* the reaction Ru(CH3C(CH)C(CH2)CH3)* → Ru* + CH3C(CH)C(CH2)CH3* on Ru(10-15): RPBE//rev-vdW-DF2 (remark: no saddle was found on the path) peak energy of the proposed reaction pathway with respect to the adsorbed reactant 0.70 eV
* the reaction ZnI2* → ZnI* + I* on Mo(110): r2SCAN+rVV10//rev-vdW-DF2 (remark: the same calculation in rev-vdW-DF2 missed its lab check; a bond is so stretched that an adsorbate may be little more than its pieces; the barrier may be far too high, as the path may not begin at the reactant's lowest pose; the path may not begin at the reactant's pose; no saddle, as the path falls straight to the products) peak energy of the proposed reaction pathway with respect to the adsorbed reactant 0.71 eV